Simulation summary

1. InAl5N6 in P3m1, +5.4% shear strain between [0001] and [11-20]: PBE+D3(BJ) calculated lowest direct bandgap 1.455 eV
2. Ba2Sr2Ni3F14 in P-62m, No. 189: PBE+U volume per atom 14.7 Å^3/atom
3. Sc4InN5 in I4/m, No. 87: HSE03 calculated lowest direct bandgap 2.384 eV
4. Ni3Cd3AlAs in Pmm2, at 5 GPa: DFT-PBEsol D(E) averaged from about 0.2 eV below to about 0.2 eV above EF 0.358 states/eV per atom